MACE-MPA-0 (machine-learned potential) predicts that AgCo (P-6m2, #187) has a compression modulus of 135 GPa. Stillinger-Weber (force field) predicts that the ZnHg4Se5(11-20) surface (R3m, #160) (8.7 Å thick film) has a specific surface energy of 0.6 J/m^2. rev-vdW-DF2 gives a 2D form of GaTe (R3m, #160) (1 monolayer) a CBM depth below vacuum of 4.0 eV. PET-OMAD-S (machine-learned potential) gives Zn6Te3S2Se (P-4m2, #115) an arithmetic mean of the Voigt and Reuss shear moduli of 26.99 GPa, a VRH-averaged elastic modulus E of 70.09 GPa, an elastic stiffness constant C11 of 105.1 GPa, an elastic stiffness constant C12 of 24.50 GPa, an elastic stiffness constant C13 of 45.43 GPa and an elastic stiffness constant C33 of 80.84 GPa. DFT-PBEsol predicts that MgZnO2 (R3m) has an average volume per atom of 12 Å3/atom. DFT (LDA) predicts that RuLaBa2O6 (R-3, #148) has a magnetization M of 0.3 μB per atom. DFT (r2SCAN) gives ZrHf3N4 (Pm-3m, #221) a ΔHf of -1.9 eV atom⁻¹. DFT-PBEsol gives the GeSiO4(001) surface (C2, #5) (19.0 Å thick film) a CBM depth below vacuum of 5.4 eV. DFT-PBE predicts that a neutral In antisite on the Ga site (site 2 of 2) in AlGa2In2As5 (Cm, #8) (30-atom cell, μi = μi(pure element)) (remark: doubtful) has a formation enthalpy of 0.2 eV. DFT-PBE gives a (0001) film of Co (about 10 Å thick, with Ni for the outermost Co) a vacuum work function of 5.0 eV. DFT (r2SCAN) predicts that a sheet of WMoSe2Te2 (Cm) (2 layers) has a CBM depth below vacuum of 3.9 eV. optB86b-vdW predicts that the Zn2C(001) surface (P42/mnm, #136) (8.2 Å thick film) has a DOS near EF (about ±0.2 eV) of 0.225 states/eV per atom. DFT-PBEsol predicts that CdZnSi2O6 (Cm, #8) has an average volume per atom of 10 Å3/atom. DFT (r2SCAN) gives a sheet of VSe2 (P-3m1) (4 layers) (remark: not the ground state) a magnetization M of 0.3 μB per atom. revPBE gives a 2D form of TaS2 (remark: doubtful) a DOS near EF (about ±0.4 eV) of 0.606 states/eV per atom. MACE-MPA-0 (machine-learned potential) gives Sn2CuAu (Pnnm, #58) a ΔHf of -0.1 eV atom⁻¹. DFT (LDA) predicts that Cu2AlGaSe4 (I-4) has a computed maximum bandgap in the neighbourhood of the Fermi energy of 0.290 eV and a computed highest occupied to lowest unoccupied eigenvalue gap of 0.290 eV. When CuAl0.5Ga0.5Se2 (alloy) is measured, the band gap is 2.21 eV (single crystal, 10 K, from A exciton series, wavelength-modulated reflectivity). PBEsol+U predicts that TiSiCO6 (P2) (remark: doubtful: it includes the strain energy of another functional's geometry) has a ΔH_mix relative to TiSi2O6 (C222) and TiC2O6 (C222) of -0.749 meV/atom. WC predicts that the (111) surface of fluorite-type LaH2 (Fm-3m) (9.7 Å film) has a specific surface energy of 0.7 J/m^2. PBE+D3(BJ) predicts that a 2D form of NbScPTe2 (R3m, #160) (1 monolayer) has an avg. NN distance rNN of 2.659 Å, an out-of-plane distance between the outermost atoms of 6.767 Å and a unit-cell edge length a of 3.624 Å. DFT (LDA) gives Mn-site Sb in MnS (R-3m, #166) (1/14 substitution) (remark: doubtful: the moment doesn't fit the electron count, so bands are partly filled on this k-mesh) a net spin magnetic moment per cell of 4.113 Bohr magnetons and a largest single-site spin moment (m_max) of 4.117 Bohr magnetons. PET-OMat-S+D3(BJ) (machine-learned potential) gives Ag substituting for Sr in SrMgSe2 (R-3m) (under -1.5% of biaxial strain in the (0001) plane ({111} on the underlying cubic axes), 1 in 7) a substitutional energy of 4.3 eV. DFT-PBEsol predicts that TaSbO5 (Pm, #6) has a unit-cell edge length a of 3.865 Å, a cell length b of 3.835 Å, a c-axis length of 6.744 Å, a mass per unit volume of 6.585 g/cm^3, an avg. NN distance rNN of 1.924 Å and a mean separation ⟨d⟩ between tantalum and its 6 closest neighbors of 1.993 Å. DFT (LDA) predicts that a neutral Co-on-Si antisite in MnFeCoSi (F-43m) (32-atom cell) has a DOS spin polarization near EF of 15.98 % and a largest single-site spin moment (m_max) of 2.308 Bohr magnetons.